Within PBEsol, Ru impurity in the Σ27 (115)/[1-10] symmetrical tilt grain boundary of fcc Cu (area per solute atom of 1.00 nm²) (remark: the same calculation in r2SCAN missed its lab check) is found to have an energy change on moving the solute from a substitutional site in bulk Cu to the most stable segregation site of -0.19 eV.